Computed values

| Compound | Case | Method | Remark | Result |
|---|---|---|---|---|
| Si(110) surface with each topmost Si atom bonded to one H atom | etch step (*Si)(*SiH)SiF2 + HF(g) → (*Si)SiF3 + *SiH2 (HF breaking the Si-Si chain bond; once the site has reacted with 1 HF), simulation box with 1.25 nm² in-plane area | r2SCAN+rVV10 | its k-points omit Γ, so the gap may be too wide | pre-reaction highest occupied energy level of the slab with respect to vacuum -5.50 eV; vacuum-referenced lowest unoccupied eigenvalue of the slab prior to the step -3.45 eV |
| bare amorphous Al2O3 | inhibitor layer of aniline (bound by aniline → C6H6N* + H*), 1.11 nm² cell, 0.9 molecules per nm² | r2SCAN+rVV10 | one patch of a glass that a learned potential made | slab highest occupied molecular orbital (HOMO) energy, E − E_vac -5.04 eV; energy of the slab's lowest empty electronic level with the vacuum level at zero -2.82 eV |
| F-covered SiO₂(0001) (α-quartz, 9.7 F/nm²) | etch step (*O)2SiF2 + CF2(g) → (*O)SiF2-CF2-*O (CF2 inserting into the Si-O back bond), simulation box with 1.44 nm² in-plane area | r2SCAN+rVV10 | one edge is a state of the slab's back | pre-reaction highest occupied energy level of the slab with respect to vacuum -9.36 eV; vacuum-referenced lowest unoccupied eigenvalue of the slab prior to the step -2.79 eV |
| hydroxylated anatase TiO2(001), with 4.7 terminal OH per nm², after replacing 3.1 OH per nm² by F | 1.28 nm² cell | HSE06//r2SCAN+rVV10 | a rebuilt layer, which a real surface needn't reach | E_v of the slab relative to E_vac -9.43 eV; lowest empty electronic level of the slab, measured from vacuum -5.48 eV |
| Ge(111) surface with each topmost Ge atom bonded to one H atom | etch step (*Ge)SiHF2 + H2O(g) → *GeH + SiHF2(OH)(g) (H2O breaking the last Si-Ge back bond), simulation box with 1.25 nm² in-plane area | r2SCAN+rVV10 | its k-points omit Γ, so the gap may be too wide | pre-reaction highest occupied energy level of the slab with respect to vacuum -4.89 eV; vacuum-referenced lowest unoccupied eigenvalue of the slab prior to the step -3.41 eV; E_HOMO of the reacted slab (E_vac = 0, any gas product removed) -4.69 eV |
| amorphous Si₃N₄ surface terminated with 4.3 NH₂ and 4.3 NH per nm² | etch step (*N)2(*NH)Si(NH2) + HF(g) → (*N)2SiF(NH2)···*NH2 (HF adding across the Si-N back bond (to *NH), with a neighbouring group of the surface as the proton's relay), at the Si that starts bonded to N at 1.71, N at 1.71, N at 1.81 and N at 1.85 Å, 1.16 nm² cell | r2SCAN+rVV10 | one patch of a glass that a learned potential made; one site of one small amorphous model; the surface is metastable, as it has a lower form | pre-reaction highest occupied energy level of the slab with respect to vacuum -4.52 eV; vacuum-referenced lowest unoccupied eigenvalue of the slab prior to the step -0.78 eV |
| hydroxylated monoclinic HfO2(001), with 7.6 bridging OH per nm² | reaction O-H* + InMe3 → O-InMe2* + CH4 (first ligand exchange), 1.06 nm² cell | r2SCAN+rVV10 | - | vacuum-aligned highest occupied eigenvalue of the initial slab -7.11 eV; lowest unoccupied eigenvalue of the slab prior to the step (E_vac = 0) -2.31 eV; out-of-plane dipole moment change per cell from the starting surface to the transition state (outward positive) 0.05 e Å |
| F-substituted m-ZrO₂(1̄11), initially bare, with 5.3 O per nm² removed and 2 F added for each | periodic surface cell, 1.33 nm² in area | HSE06//r2SCAN+rVV10 | - | E_v of the slab relative to E_vac -9.51 eV; lowest empty electronic level of the slab, measured from vacuum -4.32 eV |